Computed values

Formula & Symmetry & Theory & Result \\
\hline
Cs$_2$SBr$_6$ & Fm-3m & r²SCAN+rVV10 & nearest-neighbour bond length d(S–Br) 2.51 Å; nearest-neighbour bond length d(Cs–Br) 3.74 Å \\
V$_4$ZnC$_2$Sb & P-6m2 & r2SCAN & nearest-neighbour bond length d(V–C) 2.03 Å; nearest-neighbour bond length d(V–Zn) 2.75 Å; nearest-neighbour bond length d(V–Sb) 2.80 Å \\